Simulation summary

| formula | symmetry | theory | magnetic moment [μB/atom] |
|---|---|---|---|
| monoclinic Co₂Ru₄Ni₆Cu₃ | C2/m | GGA-PBEsol | 0.2 |